orthorhombic Fe14CoNi in Cmmm, +2% biaxial strain in the (001) plane, other dimensions held / DFT (PBEsol) / mean distance to the nearest neighbour: 2.433 Å / shortest distance from Co to its first shell of neighbours: 2.421 Å / longest distance from Co to its first shell of neighbours: 2.473 Å
orthorhombic ZrSiO4 in Imm2, +3.6% shear strain between [100] and [001] / DFT (PBE) / mean distance to the nearest neighbour: 1.713 Å / shortest distance from Si to its first shell of neighbours: 1.629 Å / longest distance from Si to its first shell of neighbours: 1.636 Å
δ3-MoN, +2% biaxial strain in the (0001) plane, other dimensions held / DFT (PBE) / mean distance to the nearest neighbour: 2.164 Å / shortest distance from Mo to its first shell of neighbours: 2.151 Å / longest distance from Mo to its first shell of neighbours: 2.258 Å
hexagonal Zr4Al3C6 in P63/mmc, +3% uniaxial strain along [0001], other dimensions held / r2SCAN meta-GGA / mean distance to the nearest neighbour: 2.187 Å / shortest distance from C to its first shell of neighbours: 1.933 Å / longest distance from C to its first shell of neighbours: 2.425 Å
orthorhombic MgZn2O3 in Cmc21, +4.5% shear strain between [010] and [100] / DFT-LDA / mean distance to the nearest neighbour: 1.946 Å / shortest distance from O to its first shell of neighbours: 1.943 Å / longest distance from O to its first shell of neighbours: 1.960 Å
tetragonal SnCdS2 in P4/mmm, on the lattice of SnGeS2 / r2SCAN meta-GGA / mean distance to the nearest neighbour: 2.808 Å / mean distance from the Cd site to its 6 nearest neighbours: 2.810 Å
K2SbNbO6 in Pm, +4.5% shear strain between [100] and [010] / r2SCAN meta-GGA / mean distance to the nearest neighbour: 2.106 Å / shortest distance from Sb to its first shell of neighbours: 1.977 Å / longest distance from Sb to its first shell of neighbours: 2.004 Å
WTe2, sheet, +0.5% biaxial strain in its plane / DFT (PBEsol) / mean distance to the nearest neighbour: 2.711 Å / height between the outermost atoms: 3.608 Å / shortest distance from Te to its first shell of neighbours: 2.711 Å / longest distance from Te to its first shell of neighbours: 2.711 Å
trigonal ordered In0.25Ga0.75Te0.25Se0.75 in P3m1, +3% biaxial strain in the (0001) plane, other dimensions held / PBE+D3(BJ) / mean distance to the nearest neighbour: 2.575 Å / shortest distance from Se to its first shell of neighbours: 2.556 Å / longest distance from Se to its first shell of neighbours: 2.563 Å
monoclinic YScTa2O8 in C2, +6.75% shear strain between [100] and [010] / DFT-LDA / mean distance to the nearest neighbour: 1.943 Å / shortest distance from O to its first shell of neighbours: 1.857 Å / longest distance from O to its first shell of neighbours: 1.959 Å
TaGeSi in Pmc21, on the lattice of MoGeSi / DFT (PBEsol) / mean distance to the nearest neighbour: 2.502 Å / mean distance from the Ta site to its 9 nearest neighbours: 2.631 Å
TaN in P-62m, +3% biaxial strain in the (0001) plane, other dimensions held / DFT (PBEsol) / mean distance to the nearest neighbour: 2.119 Å / shortest distance from N to its first shell of neighbours: 2.080 Å / longest distance from N to its first shell of neighbours: 2.196 Å
orthorhombic CoFe2 in Fmmm, -3% biaxial strain in the (001) plane, other dimensions held / DFT (PBE) / mean distance to the nearest neighbour: 2.395 Å / shortest distance from Fe to its first shell of neighbours: 2.395 Å / longest distance from Fe to its first shell of neighbours: 2.453 Å
orthorhombic Nb3VO8 in Cmmm, +2.4% uniaxial strain along [001], other dimensions held / r2SCAN meta-GGA / mean distance to the nearest neighbour: 2.013 Å / shortest distance from V to its first shell of neighbours: 2.006 Å / longest distance from V to its first shell of neighbours: 2.108 Å
NbSe2, freestanding sheet / DFT (PBEsol) / mean distance to the nearest neighbour: 2.588 Å / height between the outermost atoms: 3.345 Å / lattice constant a: 3.421 Å / mean distance from the Nb site to its 6 nearest neighbours: 2.588 Å
rock-salt HfN in Fm-3m, on the lattice of HfC / DFT-LDA / mean distance to the nearest neighbour: 2.289 Å / mean distance from the N site to its 6 nearest neighbours: 2.289 Å
InGaAl2Se6 in P-3m1, +3% biaxial strain in the (10-10) plane, other dimensions held / PBE+D3(BJ) / mean distance to the nearest neighbour: 2.540 Å / shortest distance from Al to its first shell of neighbours: 2.388 Å / longest distance from Al to its first shell of neighbours: 2.476 Å
orthorhombic GeWO5 in Pmma, +1.5% uniaxial strain along [100], other dimensions held / DFT (PBE) / mean distance to the nearest neighbour: 1.903 Å / shortest distance from Ge to its first shell of neighbours: 1.865 Å / longest distance from Ge to its first shell of neighbours: 2.012 Å
cubic K2PtBr6, +3.6% shear strain between [110] and [001] / r2SCAN meta-GGA / mean distance to the nearest neighbour: 2.734 Å / shortest distance from Pt to its first shell of neighbours: 2.483 Å / longest distance from Pt to its first shell of neighbours: 2.484 Å
PbTiCl3I3, sheet, +0.8% biaxial strain in its plane / DFT (PBEsol) / mean distance to the nearest neighbour: 2.578 Å / height between the outermost atoms: 2.983 Å / shortest distance from Cl to its first shell of neighbours: 2.268 Å / longest distance from Cl to its first shell of neighbours: 2.268 Å
rhombohedral InGaO3 in R3c, +1.6% biaxial strain in the (11-20) plane, other dimensions held / r2SCAN meta-GGA / mean distance to the nearest neighbour: 1.992 Å / shortest distance from In to its first shell of neighbours: 2.130 Å / longest distance from In to its first shell of neighbours: 2.268 Å
Hf2SSe2Te in Cm, +2.4% uniaxial strain along [001], other dimensions held / PBE+D3(BJ) / mean distance to the nearest neighbour: 2.662 Å / shortest distance from S to its first shell of neighbours: 2.535 Å / longest distance from S to its first shell of neighbours: 2.572 Å
monoclinic ordered NbAs0.25P0.75 in C2, +2% biaxial strain in the (010) plane, other dimensions held / DFT (PBEsol) / mean distance to the nearest neighbour: 2.557 Å / shortest distance from Nb to its first shell of neighbours: 2.536 Å / longest distance from Nb to its first shell of neighbours: 2.605 Å
Cd5SSe2Te2 in R3m, +1% uniaxial strain along [0001], other dimensions held / DFT (PBE) / mean distance to the nearest neighbour: 2.698 Å / shortest distance from Se to its first shell of neighbours: 2.689 Å / longest distance from Se to its first shell of neighbours: 2.722 Å
trigonal In2AuSn in P3m1, on the lattice of In2CuSn / DFT (PBE) / mean distance to the nearest neighbour: 2.942 Å / mean distance from the Au site to its 6 nearest neighbours: 2.857 Å
ZrTiGe2 in Pmma, +2% biaxial strain in the (001) plane, other dimensions held / DFT (PBEsol) / mean distance to the nearest neighbour: 2.748 Å / shortest distance from Ti to its first shell of neighbours: 2.748 Å / longest distance from Ti to its first shell of neighbours: 3.127 Å
trigonal ordered Ge0.5SiSn0.5C in P3m1, +1.6% uniaxial strain along [11-20], other dimensions held / DFT (PBEsol) / mean distance to the nearest neighbour: 2.042 Å / shortest distance from C to its first shell of neighbours: 1.867 Å / longest distance from C to its first shell of neighbours: 2.177 Å
4H-SiC, +2.4% biaxial strain in the (0001) plane, other dimensions held / DFT (PBE) / mean distance to the nearest neighbour: 1.912 Å / shortest distance from Si to its first shell of neighbours: 1.908 Å / longest distance from Si to its first shell of neighbours: 1.933 Å
TaRhS4, freestanding sheet / DFT (PBEsol) / mean distance to the nearest neighbour: 2.369 Å / height between the outermost atoms: 3.247 Å / lattice constant a: 3.424 Å / lattice constant b: 11.25 Å / mean distance from the S site to its 3 nearest neighbours: 2.413 Å
trigonal ordered Hf0.5Zr0.5S2 in P-3m1, -2.4% uniaxial strain along [1-100], other dimensions held / PBE+D3(BJ) / mean distance to the nearest neighbour: 2.526 Å / shortest distance from Zr to its first shell of neighbours: 2.534 Å / longest distance from Zr to its first shell of neighbours: 2.549 Å
tetragonal LuSi2TaO8 in I-4m2, on the lattice of LaSi2TaO8 / DFT (PBEsol) / mean distance to the nearest neighbour: 1.755 Å / mean distance from the Lu site to its 8 nearest neighbours: 2.317 Å
B20 RuSi, +3% biaxial strain in the (001) plane, other dimensions held / DFT (PBEsol) / mean distance to the nearest neighbour: 2.404 Å / shortest distance from Si to its first shell of neighbours: 2.404 Å / longest distance from Si to its first shell of neighbours: 3.015 Å